Simulation summary

At the DFT-r2SCAN level, AgRh2Sc4 (space group R-3m) shows an interband ε_2 at 3 eV of 11 and an interband ε_2 at 5 eV of 11.

According to r²SCAN with spin–orbit coupling, BaGeLi2S3Te (space group Cm) has a valence-band spin splitting of 12 meV, a valence-band linear Rashba/Dresselhaus spin-splitting coefficient of 0.21 eV Å, a conduction-electron spin splitting of 0.00 meV and a SOC-induced spin-splitting parameter α (conduction band) of 0.14 eV Å.

According to DFT-r2SCAN, Ge2Pd8Se (space group C2/m) has an unscreened free-carrier plasma energy ħω_p of 4.09 eV, a lowest unscreened intraband plasma energy over electric-field directions of 3.20 eV, a position of the lowest plasmon resonance of 15.79 eV, a LSPR quality factor −ε′/ε″ (λ = 633 nm) of 0.15, an absorptance averaged over the solar spectrum in the opaque limit of 41 % and a light transmittance τ_v of a 10 nm layer of 27 %.

At the DFT-r2SCAN level, Ca6Mg23 (space group Fm-3m) shows a real permittivity ε′ at 633 nm of -19 and an imaginary relative permittivity (2nk) at 633 nm of 12.

At the DFT-r2SCAN level, Ru5Sn7 (space group I4mm) shows a bulk modulus of elasticity of 142 GPa.

At the r²SCAN+U level, FeGeMoO6 (space group P42nm) shows a magnetic moment of 0.0 Bohr magnetons per atom.

According to DFT-r2SCAN, AgO8Ta3 (space group Ibam) has an electron effective mass m_n* (density of states) of 1.6 mₑ, a N_C (300 K) of 5e+19 per cm³, an energy distance from the lowest conduction band to the next of 0.76 eV, a m_h of 3.8 mₑ, a hole density-of-states effective mass of 4.8 mₑ and a 300 K effective density of valence-band states N_V of 2.7e+20 per cm³.

According to DFT-r2SCAN, Y6MgAl5 (space group Cmmm) has a compression modulus of 63 GPa.

At the DFT-r2SCAN level, GaP2Sc6 (space group Immm) shows a Sc 3d PDOS at E_F (states/eV/Sc atom) of 0.82, a Ga 4s PDOS at E_F (states/eV/Ga atom) of 0.010, a Ga 4p PDOS at E_F (states/eV/Ga atom) of 0.068 and a P 3p PDOS at E_F (states/eV/P atom) of 0.053.

At the DFT-r2SCAN level, BaCaGa4O8 (space group P-31m) shows a number of 5p electrons per barium atom in filled states of 5.9, a centroid of the occupied Ba 5p PDOS (E_VBM = 0) of -10.64 eV, a number of 4s electrons per gallium atom in filled states of 0.5, a centroid of the occupied Ga 4s PDOS (E_VBM = 0) of -5.42 eV, a number of 4p electrons per gallium atom in filled states of 0.8 and a centroid of the occupied Ga 4p PDOS (E_VBM = 0) of -3.11 eV.

At the DFT-r2SCAN level, Ge2HfMn2 (space group I4/mmm) shows an unsigned on-site spin magnetic moment (Mn, w/ SOC) of 2.62 μB and a total m_s (with SOC) of 4.94 μB per formula unit.

At the DFT-r2SCAN level, In2LaZn2 (space group I4/mmm) shows a spectral width of the hyperbolic regime of 0.00 eV and an interband ε_2 averaged over 800–2500 nm of 31.

According to r²SCAN+rVV10, Ba4NpS6 (space group R-3c) has a basal-plane hole effective mass of 1.8 mₑ and a c-axis hole effective mass of 8.7 mₑ.

According to DFT-r2SCAN, Ga4La2NiPd3 (space group P-4m2) has a spectral width of the hyperbolic regime of 0.00 eV and an interband ε_2 averaged over 800–2500 nm of 42.

At the DFT-HSE06 level, CrV3O9 (space group C2/c) shows a largest sphere-integrated Cr moment magnitude of 2.39 μB.

At the r²SCAN+rVV10 level, ordered AuI0.75Cl0.25 (space group Cmm2) shows an effective mass of holes in the a direction of 0.34 mₑ, a hole effective mass along b of 0.54 mₑ and a c-axis hole effective mass of 8.7 mₑ.